orthorhombic As1 Bi1 Hf2 Sc2 (Imma) / r²SCAN / average distance from As to its 9 nearest neighbors 2.941 Å